Sr₃SiN₃ [R3̄, No. 148]
functional: r²SCAN
shear modulus: 45 GPa
Young's modulus: 111 GPa

Re₃C₂ [R3̄m, No. 166]
functional: r²SCAN
shear modulus: 284 GPa
Young's modulus: 697 GPa